First-principles data

According to r2SCAN+U shifted to the HSE06 gap, Mg$_{14}$CoAlO$_{16}$ (No. 47) has an index of refraction along a at a wavelength of 589 nm of 1.78, a refractive index at 589 nm for light polarized along b of 1.77 and a refractive index along the c axis at 589 nm of 1.76. According to r2SCAN+U shifted to the HSE06 gap, CoSnO3 (R-3) has an ordinary-ray index of refraction at a wavelength of 589 nm of 2.09 and a refractive index along the c axis at 589 nm of 2.04. At the r2SCAN+U shifted to the HSE06 gap level, MgAl4VO8 (R3m) shows an ordinary-ray index of refraction at a wavelength of 589 nm of 1.77 and a refractive index along the c axis at 589 nm of 1.80. According to r2SCAN shifted to the HSE06 gap, NaSb$_{5}$O$_{8}$ (No. 2) has a refractive index at 589 nm in a direction 49° from the b axis of 2.10, a n (λ = 589 nm, E nearly ⊥ bc) of 2.18 and a refractive index at 589 nm at 34° to the c axis of 2.21. According to r2SCAN+U+rVV10 shifted to the HSE06 gap, Cs$_{2}$GaTiCl$_{6}$ (No. 71) has an index of refraction along a at a wavelength of 589 nm of 1.97, a refractive index at 589 nm for light polarized along b of 1.96 and a refractive index along the c axis at 589 nm of 1.95. At the r2SCAN shifted to the HSE06 gap level, KNbO$_{2}$F$_{2}$ (No. 11) shows a refractive index at 589 nm at 30° to the c axis of 1.70, a refractive index at 589 nm for light polarized along b of 1.82 and a refractive index for 589 nm light polarised at an angle of 16° to the a-axis of 1.90. At the r2SCAN shifted to the HSE06 gap level, Ba2Lu2O5 (Ima2) shows an index of refraction along a at a wavelength of 589 nm of 1.94, a refractive index at 589 nm for light polarized along b of 1.94 and a refractive index along the c axis at 589 nm of 1.93. At the r2SCAN+rVV10 shifted to the HSE06 gap level, DyUSe4 (C2/m) shows a refractive index for 589 nm light polarised at an angle of 4° to the a-axis of 2.96, a refractive index at 589 nm for light polarized along b of 3.48 and a refractive index n for 589 nm light polarised almost normal to the a–b plane of 3.72. At the r2SCAN shifted to the HSE06 gap level, H$_{4}$NO$_{4}$RbS (Pnma, #62) shows an index of refraction along a at a wavelength of 589 nm of 1.56, a refractive index at 589 nm for light polarized along b of 1.54 and a refractive index along the c axis at 589 nm of 1.54. According to r2SCAN shifted to the HSE06 gap, SrRuF5 (C2/c) has a refractive index at 589 nm for light polarized along b of 1.54, a refractive index along a* (λ = 589 nm) of 1.57 and a refractive index along the c axis at 589 nm of 1.63. According to r2SCAN shifted to the HSE06 gap, CrTiVS$_{4}$ (No. 8) has a refractive index at 589 nm for light polarized along b of 2.09, a refractive index at 589 nm at 20° to the c axis of 3.53 and a refractive index for 589 nm light polarised at an angle of 47° to the a-axis of 4.70. According to r2SCAN+rVV10 shifted to the HSE06 gap, RbKS (No. 62) has an index of refraction along a at a wavelength of 589 nm of 1.91, a refractive index at 589 nm for light polarized along b of 1.90 and a refractive index along the c axis at 589 nm of 1.92. According to r2SCAN shifted to the HSE06 gap with spin–orbit coupling, ReGaSi (No. 129) has an ordinary-ray index of refraction at a wavelength of 589 nm of 4.52 and a refractive index along the c axis at 589 nm of 5.61. At the r2SCAN shifted to the HSE06 gap level, K$_{2}$HgF$_{6}$ (No. 164) shows an ordinary-ray index of refraction at a wavelength of 589 nm of 2.12 and a refractive index along the c axis at 589 nm of 1.79. At the r2SCAN shifted to the HSE06 gap level, AgReF6 (R-3) shows an ordinary-ray index of refraction at a wavelength of 589 nm of 1.07 and a refractive index along the c axis at 589 nm of 1.06. According to r2SCAN shifted to the HSE06 gap, In$_{2}$HfTeO$_{8}$ (No. 65) has an index of refraction along a at a wavelength of 589 nm of 2.03, a refractive index at 589 nm for light polarized along b of 1.94 and a refractive index along the c axis at 589 nm of 2.06. According to r2SCAN+rVV10 shifted to the HSE06 gap, Al$_{2}$Si$_{2}$O$_{5}$(OH)$_{4}$ (No. 9) has a refractive index for 589 nm light polarised at an angle of 3° to the a-axis of 1.55, a refractive index at 589 nm for light polarized along b of 1.55 and a refractive index n for 589 nm light polarised almost normal to the a–b plane of 1.58. As measured, it has a refractive index of 1.562 (dickite, at 589 nm, mean index, oriented aggregate). According to r2SCAN shifted to the HSE06 gap, Rb$_{2}$CaThO$_{4}$ (No. 10) has a refractive index at 589 nm at 36° to the c axis of 1.79, a refractive index at 589 nm for light polarized along b of 1.85 and a refractive index for 589 nm light polarised at an angle of 18° to the a-axis of 1.86. According to r2SCAN+rVV10 shifted to the HSE06 gap, RbAgPu$_{2}$Cl$_{8}$ (No. 10) has a refractive index for 589 nm light polarised at an angle of 41° to the a-axis of 1.69, a refractive index at 589 nm for light polarized along b of 1.77 and a refractive index at 589 nm at 47° to the c axis of 1.80. According to r2SCAN shifted to the HSE06 gap, BaTa$_{2}$F$_{12}$ (No. 1) has a refractive index at 589 nm at 19° to the c axis of 1.48, a refractive index at 589 nm in a direction 31° from the b axis of 1.50 and a n (λ = 589 nm, E nearly ⊥ bc) of 1.51. At the r2SCAN+rVV10 shifted to the HSE06 gap level, Ba$_{2}$Cu$_{2}$ThSe$_{5}$ (No. 12) shows a refractive index for 589 nm light polarised at an angle of 5° to the a-axis of 2.77, a refractive index n for 589 nm light polarised almost normal to the a–b plane of 2.92 and a refractive index at 589 nm for light polarized along b of 2.93. At the r2SCAN+rVV10 shifted to the HSE06 gap level, CsRb$_{2}$Ge$_{2}$Br$_{7}$ (No. 12) shows a refractive index at 589 nm normal to the ab plane of 2.27, an index of refraction along a at a wavelength of 589 nm of 2.52 and a refractive index at 589 nm for light polarized along b of 2.54. At the r2SCAN+U+rVV10 shifted to the HSE06 gap level, Mn$_{3}$GeCl$_{8}$ (No. 166) shows an ordinary-ray index of refraction at a wavelength of 589 nm of 2.01 and a refractive index along the c axis at 589 nm of 1.92. At the r2SCAN shifted to the HSE06 gap with spin–orbit coupling level, BiCuMgS3 (P21/m) shows a refractive index along a* (λ = 589 nm) of 3.47, a refractive index at 589 nm for light polarized along b of 3.61 and a refractive index along the c axis at 589 nm of 5.08. At the r2SCAN shifted to the HSE06 gap with spin–orbit coupling level, RbK2BiCl6 (R3) shows an ordinary-ray index of refraction at a wavelength of 589 nm of 1.79 and a refractive index along the c axis at 589 nm of 1.78. At the r2SCAN+rVV10 shifted to the HSE06 gap level, SrAg2SnSe2S2 (C2) shows a refractive index at 589 nm for light polarized along b of 2.68, a refractive index for 589 nm light polarised at an angle of 10° to the a-axis of 2.99 and a refractive index at 589 nm at 33° to the c axis of 3.09. According to r2SCAN shifted to the HSE06 gap, NaTl3(SeO4)2 (P-3m1) has an ordinary-ray index of refraction at a wavelength of 589 nm of 1.96 and a refractive index along the c axis at 589 nm of 2.00. At the r2SCAN+rVV10 shifted to the HSE06 gap level, C$_{24}$H$_{44}$Cu$_{2}$O$_{10}$ (No. 2) shows a refractive index at 589 nm in a direction 38° from the b axis of 1.53, a refractive index at 589 nm at 39° to the c axis of 1.55 and a refractive index for 589 nm light polarised at an angle of 18° to the a-axis of 1.56. At the r2SCAN shifted to the HSE06 gap level, Cs$_{3}$Cu$_{2}$O$_{4}$ (No. 63) shows an index of refraction along a at a wavelength of 589 nm of 2.05, a refractive index at 589 nm for light polarized along b of 1.85 and a refractive index along the c axis at 589 nm of 2.60. According to r2SCAN+U shifted to the HSE06 gap, CsCdMoF$_{6}$ (No. 74) has an index of refraction along a at a wavelength of 589 nm of 1.55, a refractive index at 589 nm for light polarized along b of 1.54 and a refractive index along the c axis at 589 nm of 1.55. According to r2SCAN shifted to the HSE06 gap with spin–orbit coupling, BaBiTe2F (P4/nmm) has an ordinary-ray index of refraction at a wavelength of 589 nm of 1.48 and a refractive index along the c axis at 589 nm of 3.29. According to r2SCAN shifted to the HSE06 gap, CaZnOSe (No. 29) has an index of refraction along a at a wavelength of 589 nm of 2.28, a refractive index at 589 nm for light polarized along b of 2.23 and a refractive index along the c axis at 589 nm of 2.34.